RPBE run on Cu self-diffusion in the plane of the Σ9 (114)[1-10] symmetric tilt GB of fcc Cu (remark: the same calculation in r2SCAN missed its lab check) finished: activation energy including any defect formation (along [1-10]) = 0.99 eV, activation energy including any defect formation (along [22-1]) = 1.27 eV, activation energy in the easiest direction minus the bulk's = -0.70 eV